Computed values

Q: What does AM05 give for a neutral H interstitial defect in Cu-Zn-Ga compound Cu$_{6}$ZnGa in P-6m2 (24-site supercell, all Δμ = 0 relative to the elemental phases) (remark: doubtful: it includes the strain energy of another functional's geometry)?
A: The formation energy E$_{f}$ is 0.75 eV.

Task: estimate the PET-OMAD-S (machine-learned potential) result for a neutral Si vacancy (site 1 of 7) in GeSi5 in C222 (48-atom cell, Si-rich).
Answer: formation energy E$_{f}$ 3.11 eV

Task: estimate the r2SCAN result for a neutral Ba interstitial in BaMg6Zn4 in P-6m2 (33-atom cell, from the pure elements).
Answer: formation energy E$_{f}$ 2.39 eV

Q: What does HSE06 give for a neutral Cr vacancy in CrGa4 in Im-3m (25-atom cell, Ga-rich) (remark: doubtful: it includes the strain energy of another functional's geometry)?
A: The formation energy E$_{f}$ is 3.08 eV.

Q: What does PET-OMAD-S (machine-learned potential) give for a neutral Al-on-Ge antisite defect in yttrium rhodium aluminum germanide (YRhAl$_{4}$Ge$_{2}$) in R-3m (32-site supercell, all Δμ = 0 relative to the elemental phases)?
A: The formation energy E$_{f}$ is 1.42 eV.

Task: estimate the r2SCAN+D4 result for a neutral Ga monovacancy (site 1 of 3) in Ga$_{3}$AlAs$_{2}$Sb$_{2}$ in P1 (32-site supercell, all Δμ = 0 relative to the elemental phases) (remark: doubtful: it includes the strain energy of another functional's geometry).
Answer: formation energy E$_{f}$ 3.16 eV

Q: What does LDA give for a neutral Bi-on-Se antisite defect (site 1 of 2) in scandium bismuth selenide (Sc$_{4}$BiSe$_{3}$) in Pmmm (32-site supercell, all Δμ = 0 relative to the elemental phases) (remark: doubtful: it includes the strain energy of another functional's geometry)?
A: The formation energy E$_{f}$ is 1.83 eV.

Q: What does r2SCAN+rVV10 give for a neutral Fe-on-Pd antisite defect in Nb-Fe-Pd compound NbFe$_{4}$Pd in F-43m (24-site supercell, all Δμ = 0 relative to the elemental phases)?
A: The formation energy E$_{f}$ is 0.47 eV.

Task: estimate the PET-OMat-S (machine-learned potential) result for a neutral Mn vacancy in RbMnCl3 in Pm-3m (40-atom cell, from the pure elements).
Answer: formation energy E$_{f}$ 1.16 eV

Task: estimate the PET-OMAD-S (machine-learned potential) result for a neutral Y monovacancy (site 2 of 2) in Y$_{6}$Sb$_{5}$Se in C2/m (36-site supercell, all Δμ = 0 relative to the elemental phases).
Answer: formation energy E$_{f}$ 3.43 eV

Q: What does SG4 give for a neutral Ag monovacancy in calcium silver tin sulfide (CaAg$_{2}$SnS$_{4}$) in I-42m (32-site supercell, all Δμ = 0 relative to the elemental phases) (remark: doubtful: it includes the strain energy of another functional's geometry)?
A: The formation energy E$_{f}$ is 1.29 eV.

Task: estimate the r2SCAN-L result for a neutral Cu vacancy (site 2 of 3) in ZrCu7Al5 in Cm (26-atom cell, from the pure elements) (remark: doubtful: it includes the strain energy of another functional's geometry).
Answer: formation energy E$_{f}$ 1.38 eV